crystal; space group; functional; result
tetragonal MgFeRh2C; P4/mmm; DFT-r2SCAN; "interband imaginary permittivity ε″ at 3 eV 17; interband imaginary permittivity ε″ at 5 eV 5.9"
Ni3Ge2; Pmma; DFT-r2SCAN; bulk resistivity times mean free path along the axis where the product is largest 22.8 ×10⁻¹⁶ Ω m²
Co2Al5; P63/mmc; DFT-r2SCAN; "elastic constant C11 251 GPa; elastic constant C12 90.0 GPa; elastic constant C13 70.4 GPa; elastic constant C33 286 GPa; elastic constant C44 106 GPa"
K2PdBr6; Fm-3m; DFT-r2SCAN; r²SCAN bandgap excluding SOC 0.51 eV
Sc4PtC2; Cmcm; DFT-r2SCAN; "average Bader charge of Sc 1.63 e; average Bader charge of Pt -2.08 e; average Bader charge of C -2.21 e"
La6NiAg; I4/mmm; DFT-r2SCAN; "average Bader charge of La 0.47 e; average Bader charge of Ni -1.47 e; average Bader charge of Ag -1.37 e"
CoMnO4; Pmc21; r2SCAN+U+rVV10; "in-plane hole mass 3.7 m_0; mh* (DOS) 6.4 m_0; effective DOS Nv (T = 300 K) 4e+20 cm^-3; valence-band separation Ev1 − Ev2 within the VBM spin channel 0.03 eV; energy distance to the opposite-spin VBM 0.14 eV"
orthorhombic Mg5Rh6Te; Cmmm; DFT-r2SCAN; electronic DOS at the Fermi energy 0.24 per eV per atom
monoclinic Cs2TaI4Br2; C2/m; r2SCAN+rVV10; valence-band separation Ev1 − Ev2 within the VBM spin channel 1.17 eV
tetragonal Ir4Zn2GaGe; P4/mmm; DFT-r2SCAN; "NN Ir–Ge separation 2.60 Å; NN Ir–Zn separation 2.60 Å; NN Ir–Ga separation 2.62 Å"
monoclinic Ba2PdUO6; C2/m; DFT-r2SCAN; r²SCAN bandgap excluding SOC 1.38 eV
Ca2CuAu3; Fmmm; DFT-r2SCAN; "NN Cu–Au separation 2.51 Å; NN Ca–Au separation 3.15 Å"